Calculated properties

benzene adsorbed on amorphous SiO2 with 4.1 F per nm², coverage 0.69 per nm², intact by HSE06-D3//r2SCAN+rVV10 (remark: not checked against measurements; one small patch, and a learned potential made the glass; the surface is metastable, as it has a lower form) → adsorption energy (negative if bound) -0.63 eV
CH3 adsorbed on fluorinated monoclinic HfO2(-111), with 18.3 F per nm², coverage 0.76 per nm², intact by RPBE-D3//r2SCAN+rVV10 (remark: not checked against measurements; the surface is metastable, as it has a lower form) → adsorption energy (negative if bound) -0.20 eV
H₂Se on mono-H-terminated Si(100)-(2×1), both dimer atoms carrying one H each, coverage 0.85 per nm², intact by ωB97M-V//r2SCAN+rVV10 (remark: not checked against measurements) → adsorption energy (negative if bound) -0.21 eV
GeEt4 adsorbed on hydroxylated α-Al2O3(0001), with 15.3 bridging OH per nm², coverage 0.73 per nm², intact by r2SCAN+rVV10 (remark: not checked against measurements) → adsorption energy (negative if bound) -0.74 eV